Simulation summary

[DFT (r2SCAN)] AgScYZn (space group F-43m, #216), (110) facet, 9.8-Å-thick slab: surface energy γ = 1.17 J m⁻²